Calculated properties

formula; space group; theory; result
Ba3Ge2Bi; Pmc21; HSE06; calculated VBM–CBM gap 0.00 eV
monoclinic InBiNa2O4; P2/m; r²SCAN; "mean atoms-in-molecules (AIM) basin volume for Na 8.4 Å³; mean atoms-in-molecules (AIM) basin volume for Bi 17.7 Å³; mean atoms-in-molecules (AIM) basin volume for In 12.3 Å³; mean atoms-in-molecules (AIM) basin volume for O 15.7 Å³"
monoclinic Ru2ZnSr6O12; C2/m; r²SCAN; "average net Bader charge per Sr atom 1.60 e; average net Bader charge per Zn atom 1.38 e; average net Bader charge per Ru atom 2.08 e; average net Bader charge per O atom -1.26 e"
monoclinic Ir2La2Ca3; C2/m; r²SCAN; "DOS at EF with SOC 0.42 per eV per atom; cohesive energy with SOC 4.29 eV per atom"
trigonal Ga2ZnPd2Sc; P-3m1; r²SCAN; "Pd–Ga nearest-neighbor distance 2.51 Å; Pd–Zn nearest-neighbor distance 2.78 Å; Sc–Ga nearest-neighbor distance 2.92 Å"
rhombohedral Ag3SrS3; R-3; r²SCAN; "σ_abs/V for a small spherical nanoparticle in water at λ = 400–700 nm 1.6 μm²/μm³; σ_abs/V for a small spherical nanoparticle in water at λ = 700–1350 nm 18 μm²/μm³"
La4RhGa12; Im-3m; r²SCAN; calculated VBM–CBM gap 0.00 eV
monoclinic PdCaBaO3; C2/m; r²SCAN; "shear elastic modulus 51.4 GPa; Young's modulus (Y) 133 GPa; Poisson's ratio 0.29; density ρ 6.03 g/cm^3; inverse volume compressibility 102 GPa; universal anisotropic index 1.1"